r²SCAN predicts that GaIr₂Ca₈ [#12] has a 5d-projected electron count per Ir site in the occupied bands of 8.9, an EF-referenced center of mass of the occupied Ir 5d partial DOS of -1.98 eV, a 4s-projected electron count per Ga site in the occupied bands of 1.7, an EF-referenced center of mass of the occupied Ga 4s partial DOS of -5.66 eV, a 4p-projected electron count per Ga site in the occupied bands of 3.4 and an EF-referenced center of mass of the occupied Ga 4p partial DOS of -1.12 eV.
r²SCAN predicts that GaCs₃O₃ [#12] has a 5p-projected electron count per Cs site in the occupied bands of 5.9, a centroid of the occupied Cs 5p PDOS (E_VBM = 0) of -7.89 eV, a 4s-projected electron count per Ga site in the occupied bands of 0.6, a centroid of the occupied Ga 4s PDOS (E_VBM = 0) of -5.23 eV, a 4p-projected electron count per Ga site in the occupied bands of 0.8 and a centroid of the occupied Ga 4p PDOS (E_VBM = 0) of -2.15 eV.
r²SCAN predicts that CsAmS₂O₈ [#147] has a 5p-projected electron count per Cs site in the occupied bands of 6.0, a centroid of the occupied Cs 5p PDOS (E_VBM = 0) of -7.17 eV, a 6d-projected electron count per Am site in the occupied bands of 1.1, a centroid of the occupied Am 6d PDOS (E_VBM = 0) of -5.85 eV, a 5f-projected electron count per Am site in the occupied bands of 6.2 and a centroid of the occupied Am 5f PDOS (E_VBM = 0) of -0.51 eV.
r²SCAN gives GaCd₂KO₄ [#121] a 4p-projected electron count per Ga site in the occupied bands of 0.8, a centroid of the occupied Ga 4p PDOS (E_VBM = 0) of -2.83 eV, a 2p-projected electron count per O site in the occupied bands of 5.2 and a centroid of the occupied O 2p PDOS (E_VBM = 0) of -1.70 eV.
r²SCAN+U gives UEuO₃ [#62] a 5f-projected electron count per U site in the occupied bands of 2.8, a centroid of the occupied U 5f PDOS (E_VBM = 0) of -1.99 eV, a 2p-projected electron count per O site in the occupied bands of 4.7 and a centroid of the occupied O 2p PDOS (E_VBM = 0) of -5.14 eV.
r²SCAN gives CuUP₂ [#139] a 6d-projected electron count per U site in the occupied bands of 2.7, a 5f-projected electron count per U site in the occupied bands of 3.1, an EF-referenced center of mass of the occupied U 5f partial DOS of -0.91 eV, a 3d-projected electron count per Cu site in the occupied bands of 9.7, an EF-referenced center of mass of the occupied Cu 3d partial DOS of -3.85 eV and a 3p-projected electron count per P site in the occupied bands of 3.5.
r²SCAN gives orthorhombic perovskite yttrium indium oxide a 4d-projected electron count per Y site in the occupied bands of 1.2, a centroid of the occupied Y 4d PDOS (E_VBM = 0) of -2.39 eV, a 5s-projected electron count per In site in the occupied bands of 0.5, a centroid of the occupied In 5s PDOS (E_VBM = 0) of -4.83 eV, a 5p-projected electron count per In site in the occupied bands of 0.7 and a centroid of the occupied In 5p PDOS (E_VBM = 0) of -2.88 eV.
r²SCAN gives GaTi₂Hf [#63] a 5d-projected electron count per Hf site in the occupied bands of 2.9, an EF-referenced center of mass of the occupied Hf 5d partial DOS of -1.49 eV, a 3d-projected electron count per Ti site in the occupied bands of 2.9, an EF-referenced center of mass of the occupied Ti 3d partial DOS of -1.08 eV, a 4s-projected electron count per Ga site in the occupied bands of 1.2 and an EF-referenced center of mass of the occupied Ga 4s partial DOS of -6.53 eV.
r²SCAN predicts that Mo₂PrTlO₈ [#60] has a 4d-projected electron count per Mo site in the occupied bands of 3.4, a centroid of the occupied Mo 4d PDOS (E_VBM = 0) of -3.99 eV, a 2p-projected electron count per O site in the occupied bands of 4.7 and a centroid of the occupied O 2p PDOS (E_VBM = 0) of -2.27 eV.
r²SCAN+rVV10 gives C₂₀H₁₃ClS [#2] a 2p-projected electron count per C site in the occupied bands of 3.1, a 1s-projected electron count per H site in the occupied bands of 0.7, a centroid of the occupied H 1s PDOS (E_VBM = 0) of -6.43 eV, a 3p-projected electron count per S site in the occupied bands of 4.0, a centroid of the occupied S 3p PDOS (E_VBM = 0) of -3.43 eV and a 3p-projected electron count per Cl site in the occupied bands of 5.1.
r²SCAN gives In₅AuBa₂ [#63] a 5p-projected electron count per Ba site in the occupied bands of 5.9, an EF-referenced center of mass of the occupied Ba 5p partial DOS of -14.09 eV, a 5d-projected electron count per Au site in the occupied bands of 9.7, an EF-referenced center of mass of the occupied Au 5d partial DOS of -4.51 eV, a 5s-projected electron count per In site in the occupied bands of 1.3 and an EF-referenced center of mass of the occupied In 5s partial DOS of -5.46 eV.
r²SCAN+rVV10 predicts that RbHC₄O₄Cl₆ [#15] has a 4p-projected electron count per Rb site in the occupied bands of 6.0, a centroid of the occupied Rb 4p PDOS (E_VBM = 0) of -8.16 eV, a 1s-projected electron count per H site in the occupied bands of 0.5, a centroid of the occupied H 1s PDOS (E_VBM = 0) of -8.19 eV, a 2p-projected electron count per C site in the occupied bands of 2.0 and a centroid of the occupied C 2p PDOS (E_VBM = 0) of -5.91 eV.
r²SCAN predicts that Zn₃Mn₂Cr₄C₃ [#15] has a 3d-projected electron count per Cr site in the occupied bands of 5.1, an EF-referenced center of mass of the occupied Cr 3d partial DOS of -2.31 eV, a 3d-projected electron count per Mn site in the occupied bands of 5.6, an EF-referenced center of mass of the occupied Mn 3d partial DOS of -2.77 eV, a 3d-projected electron count per Zn site in the occupied bands of 10 and an EF-referenced center of mass of the occupied Zn 3d partial DOS of -7.06 eV.
r²SCAN predicts that LiZnAsO₄·H₂O [#33] has a 3d-projected electron count per Zn site in the occupied bands of 9.9, a centroid of the occupied Zn 3d PDOS (E_VBM = 0) of -3.67 eV, a 1s-projected electron count per H site in the occupied bands of 0.3, a centroid of the occupied H 1s PDOS (E_VBM = 0) of -6.60 eV, a 4s-projected electron count per As site in the occupied bands of 0.5 and a centroid of the occupied As 4s PDOS (E_VBM = 0) of -8.31 eV.
r²SCAN predicts that Al₃Pt₄TiY₂ [#115] has a 4d-projected electron count per Y site in the occupied bands of 2.0, an EF-referenced center of mass of the occupied Y 4d partial DOS of -2.49 eV, a 3d-projected electron count per Ti site in the occupied bands of 2.8, an EF-referenced center of mass of the occupied Ti 3d partial DOS of -2.06 eV, a 5d-projected electron count per Pt site in the occupied bands of 9.0 and an EF-referenced center of mass of the occupied Pt 5d partial DOS of -4.13 eV.
r²SCAN predicts that Al₂GaPt₈ [#71] has a 5d-projected electron count per Pt site in the occupied bands of 9.0, an EF-referenced center of mass of the occupied Pt 5d partial DOS of -3.35 eV, a 4s-projected electron count per Ga site in the occupied bands of 1.2, an EF-referenced center of mass of the occupied Ga 4s partial DOS of -7.73 eV, a 4p-projected electron count per Ga site in the occupied bands of 2.2 and an EF-referenced center of mass of the occupied Ga 4p partial DOS of -4.94 eV.
r²SCAN predicts that Pt₃RuLa₂As₄ [#115] has a 5d-projected electron count per Pt site in the occupied bands of 8.8, an EF-referenced center of mass of the occupied Pt 5d partial DOS of -4.18 eV, a 4s-projected electron count per As site in the occupied bands of 1.6, an EF-referenced center of mass of the occupied As 4s partial DOS of -11.91 eV, a 4p-projected electron count per As site in the occupied bands of 3.5 and an EF-referenced center of mass of the occupied As 4p partial DOS of -4.59 eV.
r²SCAN predicts that Np₅LiS₈ [#1] has a 6d-projected electron count per Np site in the occupied bands of 2.0, a 5f-projected electron count per Np site in the occupied bands of 4.2, a centroid of the occupied Np 5f PDOS (E_VBM = 0) of -0.55 eV, a 3p-projected electron count per S site in the occupied bands of 4.5 and a centroid of the occupied S 3p PDOS (E_VBM = 0) of -3.36 eV.
r²SCAN+rVV10 gives USr₂Rb₃Te₆ [#12] a 4p-projected electron count per Rb site in the occupied bands of 6.0, a centroid of the occupied Rb 4p PDOS (E_VBM = 0) of -10.64 eV, a 6d-projected electron count per U site in the occupied bands of 2.6, a 5f-projected electron count per U site in the occupied bands of 2.9, a centroid of the occupied U 5f PDOS (E_VBM = 0) of -0.45 eV and a 5s-projected electron count per Te site in the occupied bands of 1.8.
r²SCAN predicts that potassium orthogermanate [#14] has a 3p-projected electron count per K site in the occupied bands of 6.0, a centroid of the occupied K 3p PDOS (E_VBM = 0) of -12.32 eV, a 4s-projected electron count per Ge site in the occupied bands of 0.5, a centroid of the occupied Ge 4s PDOS (E_VBM = 0) of -5.51 eV, a 4p-projected electron count per Ge site in the occupied bands of 1.0 and a centroid of the occupied Ge 4p PDOS (E_VBM = 0) of -2.66 eV.
r²SCAN predicts that ZnPd₂La₇ [#127] has a 5d-projected electron count per La site in the occupied bands of 2.3, an EF-referenced center of mass of the occupied La 5d partial DOS of -1.24 eV, a 4f-projected electron count per La site in the occupied bands of 0.1, an EF-referenced center of mass of the occupied La 4f partial DOS of -1.24 eV, a 4d-projected electron count per Pd site in the occupied bands of 9.2 and an EF-referenced center of mass of the occupied Pd 4d partial DOS of -3.48 eV.
r²SCAN gives YAuZn2 [Cmcm] a 4d-projected electron count per Y site in the occupied bands of 2.5, an EF-referenced center of mass of the occupied Y 4d partial DOS of -2.36 eV, a 5d-projected electron count per Au site in the occupied bands of 9.6, an EF-referenced center of mass of the occupied Au 5d partial DOS of -5.11 eV, a 3d-projected electron count per Zn site in the occupied bands of 10 and an EF-referenced center of mass of the occupied Zn 3d partial DOS of -7.41 eV.
r²SCAN predicts that AcLiOBr₂ [#129] has a 4p-projected electron count per Br site in the occupied bands of 5.5 and a centroid of the occupied Br 4p PDOS (E_VBM = 0) of -1.36 eV.
r²SCAN gives Fe₄LaB₄ [#86] a 2p-projected electron count per B site in the occupied bands of 2.6 and an EF-referenced center of mass of the occupied B 2p partial DOS of -4.11 eV.